First-principles data

Q: What does PBE give for the (11-20) surface plane of Ti4SiPd (space group P-6m2) (slab thickness = 4.5 Å)?
A: The WF is 3.96 eV.

Task: estimate the r2SCAN+D3(BJ) result for a neutral In vacancy (site 1 of 5) in In5AlN6 (space group P3m1) (36-atom cell).
Answer: theoretical HOMO-LUMO energy gap ΔE_HL 0.142 eV

Q: What does HSE06@PBE give for a sheet of ordered AlSe0.5S0.5 (space group R3m) (2 layers thick) (remark: doubtful)?
A: The ionisation energy is 6.35 eV.

Q: What does PBE give for the (11-20) surface plane of SrCaSTe (space group R3m) (slab thickness = 6.6 Å)?
A: The surface formation energy is 0.67 J m-2.

Q: What does PBE give for the (100) surface plane of Nb2W2Mo (space group C2/m) (slab thickness = 12.9 Å)?
A: The WF is 3.10 eV.

Q: What does r²SCAN give for PdNi (space group R-3m)?
A: The magnetic moment per atom is 0.57 μB/atom.

Task: estimate the PBE result for Co2NiSi6 (space group Immm).
Answer: unit cell dimension a 3.800 Å, b 5.374 Å, lattice parameter c 11.39 Å, theoretical density 4.929 g/cm3, nearest-neighbor distance averaged over all atoms 2.317 Å and shortest nearest-neighbor distance 2.311 Å

Q: What does PBEsol give for a neutral Zn vacancy in KZnBi (space group P4/nmm) (24-atom cell)?
A: The theoretical HOMO-LUMO energy gap ΔE_HL is 0.000 eV.

Task: estimate the r²SCAN result for WTiO4 (space group Cmmm).
Answer: average volume per atom 10.8 A^3/atom

Q: What does r²SCAN give for a sheet of CoBr2?
A: The theoretical E_g is 1.51 eV.

Task: estimate the PBE result for the (100) surface plane of ordered Hf0.5Zr0.5N (space group Pmmn) (slab thickness = 6.3 Å).
Answer: WF 3.68 eV

Q: What does WC give for the (100) surface plane of epsilon-Ti2N (slab thickness = 9.9 Å)?
A: The WF is 2.49 eV.

Task: estimate the RPBE result for the (11-20) surface plane of MgAu2TiGe2 (space group R3m) (slab thickness = 6.4 Å) (remark: doubtful: it includes the strain energy of another functional's geometry).
Answer: surface formation energy 0.81 J m-2

Q: What does PBE give for the (110) surface of LaPtGe (space group I41md) (4.6 Å film)?
A: The surface formation energy is 0.94 J m-2.

Task: estimate the PBE result for the (110) surface plane of PtNiCuZn (space group Pmm2) (slab thickness = 4.3 Å).
Answer: nearest-neighbor distance averaged over all atoms 2.564 Å, film thickness measured between the outermost atomic centers 2.507 Å and shortest nearest-neighbor distance 2.492 Å

Q: What does PBE give for Vac_Mg^{0} in MgZn2O3 (space group P21) (supercell size: 24 atoms)?
A: The total magnetization of the cell is 1.998 Bohr magnetons and the largest local spin magnetic moment μ_spin is 0.336 Bohr magnetons.

Task: estimate the PBEsol result for the (110) surface plane of CoFe (space group Pm-3m) (slab thickness = 7.9 Å).
Answer: density of electronic states g(E) within roughly 0.2 eV on either side of the Fermi level 0.694 states/eV per atom, near-E_F spin polarization -57.34 % and largest local spin magnetic moment μ_spin 2.827 Bohr magnetons

Task: estimate the PBE result for LiCdSn (space group P63/mmc) (remark: doubtful: it includes the strain energy of another functional's geometry).
Answer: enthalpy of formation -0.15 eV atom⁻¹

Q: What does PBEsol give for the (11-20) surface plane of Si2CGe (space group R3m) (slab thickness = 5.3 Å)?
A: The nearest-neighbor distance averaged over all atoms is 1.997 Å, the film thickness measured between the outermost atomic centers is 4.526 Å and the shortest nearest-neighbor distance is 1.800 Å.

Task: estimate the optB88-vdW result for CsHg2 (space group Fd-3m) (remark: doubtful).
Answer: density of electronic states g(E) within roughly 0.4 eV on either side of the Fermi level 0.600 states/eV per atom

Task: estimate the LDA result for a sheet of Sb2Se3 (space group Pnma) (2 layers thick) (remark: doubtful).
Answer: electron band mass 0.19 m_e

Task: estimate the PBEsol result for Ru substituting for Ga (site 2 of 4) in In3Ga4AlP8 (space group Pm) (1 in 8) (remark: doubtful: the moment doesn't fit the electron count, so bands are partly filled on this k-mesh).
Answer: total magnetization of the cell 0.731 Bohr magnetons and largest local spin magnetic moment μ_spin 0.299 Bohr magnetons

Task: estimate the r²SCAN result for a neutral Se vacancy in CuRh2Se4 (space group I41/amd) (28-atom cell).
Answer: density of electronic states g(E) within roughly 0.4 eV on either side of the Fermi level 0.414 states/eV per atom

Q: What does PBE give for Ta_Mo in ordered W0.5Mo0.5O3 (space group P4mm) (1 out of 4) (remark: doubtful)?
A: The total magnetization of the cell is 0.109 Bohr magnetons and the largest local spin magnetic moment μ_spin is 0.008 Bohr magnetons.